DFT results

Crystal, Theory, Energy from the start [eV]
"Si: the Si(001) surface with 3 Cl, 1 P and 1 Si added, structure e0b22a", PBEsol, -0.38